At the LAK level, Ag2CaGe2 (space group I4/mmm) (remark: not checked against measurements) shows a ballistic conductance per area (across the (001) plane) of 0.539 ×10¹⁵ S/m², a ballistic conductance per area (across the (100) plane) of 0.421 ×10¹⁵ S/m², a ballistic conductance per area (across the (110) plane) of 0.441 ×10¹⁵ S/m², a ballistic conductance per area (across the (101) plane) of 0.447 ×10¹⁵ S/m², a ballistic conductance per area (across the (111) plane) of 0.445 ×10¹⁵ S/m² and a ballistic conductance per area (mean over all planes) of 0.473 ×10¹⁵ S/m².
At the RPBE ΔSCF on r2SCAN+rVV10 geometries level, a Cl atom (in Cl4Mo; bonded to Mo, and to Rh of the surface; one of 2 alike) of the adsorbed product of the step MoCl5 → MoCl4* + Cl* on bare Rh(111) (coverage 1.01 per nm²) (remark: not checked against measurements; the product may have lower forms) shows a core-level Cl 2p3/2 binding-energy shift (relative to Cl bonded to H in gaseous HCl, after adding the adsorbate-free surface's work function) of -3.97 eV.
According to ωB97M-V/SMD//B3LYP-D4, Si–Ge bond cleavage in SiHF2-GeH3 (a cluster model of SiGe) by HF in aqueous solution (3 further explicit waters, etchant at 1 mol/L, associative path) (remark: this method missed its lab check) has an electronic energy of the product complex relative to the separated reactants of -137.3 kJ/mol.
At the transition-state theory on ωB97M-V//PBE0-D3(BJ) level, the gas-phase reaction ZrCl4 + H2O → ZrCl3(OH) + HCl (remark: not checked against measurements; the barrier from the reactants' complex may be much higher) shows a log10 of the rate per molecule in s⁻¹ under 100 Pa of the co-reactant (200 °C) of 1.8, a log10 of the rate per molecule in s⁻¹ under 100 Pa of the co-reactant (300 °C) of 2.1 and a log10 of the rate per molecule in s⁻¹ under 100 Pa of the co-reactant (400 °C) of 2.3.
According to rev-vdW-DF2, interstitial nitrogen just below the tungsten (110) surface (1.8 N atoms/nm², most stable site 2.15 to 4.3 Å deep) (remark: this method missed its lab check on pure metals) has an absorption energy (N taken from gaseous NH3 minus 3/2 H2, negative if exothermic) of 1.96 eV and an energy relative to N on the surface of 3.09 eV.
According to ωB97M(2)//PBE0-D3(BJ), the gas-phase reaction [Al(NH2)3]2 → 2 Al(NH2)3 (remark: not checked against measurements; a structure keeps a stray imaginary mode) has a dissociation enthalpy at 298 K of 211.5 kJ/mol.
At the r2SCAN level, Be/Si co-substituted wurtzite GaN with cation-site fractions of 12.5% Be and 12.5% Si (stress-free, one quasi-random Ga36Be6Si6N48 cell) (remark: not checked against measurements) shows a static permittivity perpendicular to c (at fixed strain) of 9.85 and a static permittivity along c (at fixed strain) of 11.22.
According to PBEsol, palladium interstitial migration in 3C-CSi (space group F-43m) (path: the lowest for long-range travel, charge 0) (remark: a rival form or path lies close; not checked against measurements) has a migration volume (positive if pressure raises the barrier) of 2.3 Å³, a slope of the migration barrier with tensile biaxial strain in the (001) plane (minimum over orientations) of -80 meV/%, a slope of the migration barrier with tensile biaxial strain in the (001) plane (maximum over orientations) of -21 meV/%, a slope of the migration barrier with tensile strain under uniaxial stress along [110] (minimum over orientations) of -152 meV/% and a slope of the migration barrier with tensile strain under uniaxial stress along [110] (maximum over orientations) of 68 meV/%.
At the r2SCAN level, AsGa (space group F-43m) (in shear on (001) along [100], other stresses relaxed) shows a lowest phonon frequency (over a small supercell's wavevectors without the translations, negative if imaginary, at 28% shear strain) of 1.79 THz.
At the r2SCAN ΔSCF on r2SCAN+rVV10 geometries level, a Cl atom (in Cl2HSi; bonded to Si; accepting an H bond from O; one of 2 alike) of reacted SiHCl3 (split into Cl2HSi (on O) and Cl (on Ga)) on amorphous InGaZnO4 surface with OH at an areal density of 6.9 nm⁻² (coverage 0.86 per nm²) (remark: its lab check passed, but had no case like this; one small patch, and a learned potential made the glass; the surface is metastable, as it has a lower form; other products may be lower) shows a core-level Cl 2p3/2 binding energy (from the vacuum level of the adsorbate-free surface, calibrated to one measured line) of 205.30 eV.
At the CCSD(T)//ωB97X-D3(BJ) level, gas-phase dissociative attachment (e + Ge(SiH3)3 → SiH3 + Ge(SiH3)2⁻) (remark: not checked against measurements) shows a thermochemical threshold energy at 0 K of 0.38 eV.
According to r2SCAN, Zn migration by the vacancy mechanism in Ti5Si3 (space group P63/mcm) (on Ti's site, paired with a vacancy of Ti) (remark: not checked against measurements) has a solute-vacancy binding energy (positive if they attract) of 0.22 eV.
At the rev-vdW-DF2//r2SCAN+rVV10 level, the reaction O-H* + SiHCl3 → O-SiHCl2* + HCl on a-SiO2 slab with 4.1 surface OH per nm² (1.45 nm² cell) (remark: r2SCAN+rVV10 missed its lab check on barriers; one patch of a glass that a learned potential made; the adsorbed and transition states count from slightly different forms of the surface; the reference surface relaxed to a lower form; the slab has a lower form) shows an activation barrier (from the adsorbed state) of 0.83 eV.
According to optB88-vdW//rev-vdW-DF2, CH3CCCCH* on Mo(110) (remark: the same calculation in rev-vdW-DF2 missed its lab check on binding energies) has a harmonic free energy of adsorption at 10 Pa (200 °C) of -3.93 eV, a harmonic free energy of adsorption at 10 Pa (300 °C) of -3.63 eV and a harmonic free energy of adsorption at 10 Pa (400 °C) of -3.33 eV.
According to r2SCAN+rVV10//PBE0-D3(BJ), the gas-phase reaction Al(C2H5)2(acac) → AlH(C2H5)(acac) + C2H4 (acac: acetylacetonate) (remark: the same calculation in ωB97M-V missed its lab check on main-group barriers) has an activation enthalpy at 298 K (one step) of 206.7 kJ/mol.
According to ωB97M-V without VV10//ωB97X-D3(BJ), gaseous ZrOF2 (name: difluorooxozirconium) has a dipole moment of 3.67 D.